Computed values

Task: estimate the rev-vdW-DF2 result for a sheet of SnZnTeSe in R3m (2 layers) (remark: doubtful).
Answer: work function 3.7 eV

Task: estimate the PET-OMat-S (machine-learned potential) result for LiAgTa2Te6 in C2/m.
Answer: volume 26 Å³/atom

Task: estimate the HSE06@PBE result for the (001) surface of monoclinic HfO2 in P21/c (5.2 Å film).
Answer: ionization potential 8.3 eV

Task: estimate the HSE06 result for tetragonal LiGaO2(001) surface in I4_1/amd (10.7 Å thick film).
Answer: computed band gap 3.2 eV
As measured, bulk LiGaO2 (Pna21) has a band gap of 5.2 eV.